DFT results

Within HISS, B on Si's site with added H near the interface of SiO2 on Si0.75Ge0.25(001) strained to Si (d_int = 3.5 Å (in Si₀.₇₅Ge₀.₂₅, from interface #1)) (remark: one site in one model; shallow levels aren't counted) is found to have a stable charge across the gap of Si0.75Ge0.25 of 0.00 e.